cubic ZnS, Cr-on-Zn substitution (Cr_Zn) | DD-RSH-CAM | shortest Cr–S bond length, q = +1: 2.30 angstrom | displacement of Cr from the lattice site in charge state +1: 0.11 angstrom | shortest Cr–S bond length, q = 0: 2.38 angstrom | displacement of Cr from the lattice site in charge state 0: 0.02 angstrom | shortest Cr–S bond length, q = -1: 2.43 angstrom | displacement of Cr from the lattice site in charge state -1: 0.01 angstrom